[DFT-r2SCAN] K3BaAc2O6 (C2/m): intraband plasma frequency = 0.75 eV, root mean square (RMS) electron velocity on the Fermi surface = 0.84 ×10⁵ m/s, ρ_0 × λ = 82.7 ×10⁻¹⁶ Ω m², minimum plasma frequency = 0.39 eV, Drude plasma energy (maximum over directions) = 1.16 eV, ρ_0λ along the best axis = 37.8 ×10⁻¹⁶ Ω m²
[r²SCAN+rVV10] AsLa3Te2 (C2/m): intraband plasma frequency = 3.41 eV, root mean square (RMS) electron velocity on the Fermi surface = 5.50 ×10⁵ m/s, ρ_0 × λ = 24.2 ×10⁻¹⁶ Ω m², minimum plasma frequency = 3.06 eV, Drude plasma energy (maximum over directions) = 3.58 eV, ρ_0λ along the best axis = 21.9 ×10⁻¹⁶ Ω m²
[DFT-r2SCAN] CoNi8Y3 (R-3m): intraband plasma frequency = 2.65 eV, root mean square (RMS) electron velocity on the Fermi surface = 2.05 ×10⁵ m/s, ρ_0 × λ = 16.8 ×10⁻¹⁶ Ω m², minimum plasma frequency = 2.27 eV, Drude plasma energy (maximum over directions) = 2.82 eV, ρ_0λ along the best axis = 14.9 ×10⁻¹⁶ Ω m²
[DFT-r2SCAN] MgRu2Si (Cmcm): intraband plasma frequency = 4.63 eV, root mean square (RMS) electron velocity on the Fermi surface = 5.53 ×10⁵ m/s, ρ_0 × λ = 13.9 ×10⁻¹⁶ Ω m², minimum plasma frequency = 2.64 eV, Drude plasma energy (maximum over directions) = 6.07 eV, ρ_0λ along the best axis = 7.91 ×10⁻¹⁶ Ω m²
[DFT-r2SCAN] Ge3MoNb4 (I4/mcm): intraband plasma frequency = 3.08 eV, root mean square (RMS) electron velocity on the Fermi surface = 3.17 ×10⁵ m/s, ρ_0 × λ = 17.8 ×10⁻¹⁶ Ω m², minimum plasma frequency = 2.79 eV, Drude plasma energy (maximum over directions) = 3.60 eV, ρ_0λ along the best axis = 13.2 ×10⁻¹⁶ Ω m²
[DFT-r2SCAN] AgO4Sr3 (P4/mmm): intraband plasma frequency = 2.05 eV, root mean square (RMS) electron velocity on the Fermi surface = 5.01 ×10⁵ m/s, ρ_0 × λ = 59.9 ×10⁻¹⁶ Ω m², minimum plasma frequency = 0.05 eV, Drude plasma energy (maximum over directions) = 2.51 eV, ρ_0λ along the best axis = 40.0 ×10⁻¹⁶ Ω m²
[DFT-r2SCAN] Ge2Rh3Sc (P6_3/mmc): intraband plasma frequency = 5.17 eV, root mean square (RMS) electron velocity on the Fermi surface = 7.01 ×10⁵ m/s, ρ_0 × λ = 13.1 ×10⁻¹⁶ Ω m², minimum plasma frequency = 3.44 eV, Drude plasma energy (maximum over directions) = 5.85 eV, ρ_0λ along the best axis = 10.1 ×10⁻¹⁶ Ω m²
[DFT-r2SCAN] CsO8P2Pt (R-3): intraband plasma frequency = 0.76 eV, root mean square (RMS) electron velocity on the Fermi surface = 1.04 ×10⁵ m/s, ρ_0 × λ = 127 ×10⁻¹⁶ Ω m², minimum plasma frequency = 0.18 eV, Drude plasma energy (maximum over directions) = 0.93 eV, ρ_0λ along the best axis = 89.7 ×10⁻¹⁶ Ω m²
[DFT-r2SCAN] CaPd2Ag10 (Fmmm): intraband plasma frequency = 5.66 eV, root mean square (RMS) electron velocity on the Fermi surface = 8.82 ×10⁵ m/s, ρ_0 × λ = 14.0 ×10⁻¹⁶ Ω m², minimum plasma frequency = 5.57 eV, Drude plasma energy (maximum over directions) = 5.74 eV, ρ_0λ along the best axis = 13.2 ×10⁻¹⁶ Ω m²
[DFT-r2SCAN] WPt8Zn2 (C2/m): intraband plasma frequency = 2.68 eV, root mean square (RMS) electron velocity on the Fermi surface = 2.55 ×10⁵ m/s, ρ_0 × λ = 19.9 ×10⁻¹⁶ Ω m², minimum plasma frequency = 2.29 eV, Drude plasma energy (maximum over directions) = 2.96 eV, ρ_0λ along the best axis = 16.9 ×10⁻¹⁶ Ω m²
[DFT-r2SCAN] Pd7Pt2Ga2 (Imm2): intraband plasma frequency = 3.26 eV, root mean square (RMS) electron velocity on the Fermi surface = 3.16 ×10⁵ m/s, ρ_0 × λ = 16.9 ×10⁻¹⁶ Ω m², minimum plasma frequency = 2.82 eV, Drude plasma energy (maximum over directions) = 3.76 eV, ρ_0λ along the best axis = 13.0 ×10⁻¹⁶ Ω m²
[DFT-r2SCAN] CuGa3Y (I-4m2): intraband plasma frequency = 4.49 eV, root mean square (RMS) electron velocity on the Fermi surface = 8.36 ×10⁵ m/s, ρ_0 × λ = 21.8 ×10⁻¹⁶ Ω m², minimum plasma frequency = 3.37 eV, Drude plasma energy (maximum over directions) = 4.95 eV, ρ_0λ along the best axis = 19.1 ×10⁻¹⁶ Ω m²
[DFT-r2SCAN] Co5NiTi4 (P4/mmm): intraband plasma frequency = 2.57 eV, root mean square (RMS) electron velocity on the Fermi surface = 2.52 ×10⁵ m/s, ρ_0 × λ = 20.4 ×10⁻¹⁶ Ω m², minimum plasma frequency = 1.79 eV, Drude plasma energy (maximum over directions) = 2.88 eV, ρ_0λ along the best axis = 16.2 ×10⁻¹⁶ Ω m²
[DFT-r2SCAN] CuAg4Zn5 (P4/mmm): intraband plasma frequency = 8.78 eV, root mean square (RMS) electron velocity on the Fermi surface = 13.8 ×10⁵ m/s, ρ_0 × λ = 9.00 ×10⁻¹⁶ Ω m², minimum plasma frequency = 8.48 eV, Drude plasma energy (maximum over directions) = 8.92 eV, ρ_0λ along the best axis = 8.49 ×10⁻¹⁶ Ω m²
[DFT-r2SCAN] PdSbY (P6_3mc): intraband plasma frequency = 1.11 eV, root mean square (RMS) electron velocity on the Fermi surface = 3.53 ×10⁵ m/s, ρ_0 × λ = 193 ×10⁻¹⁶ Ω m², minimum plasma frequency = 0.86 eV, Drude plasma energy (maximum over directions) = 1.22 eV, ρ_0λ along the best axis = 186 ×10⁻¹⁶ Ω m²
[DFT-r2SCAN] SrNiSn2 (Cmcm): intraband plasma frequency = 4.34 eV, root mean square (RMS) electron velocity on the Fermi surface = 5.94 ×10⁵ m/s, ρ_0 × λ = 16.4 ×10⁻¹⁶ Ω m², minimum plasma frequency = 3.78 eV, Drude plasma energy (maximum over directions) = 4.82 eV, ρ_0λ along the best axis = 13.3 ×10⁻¹⁶ Ω m²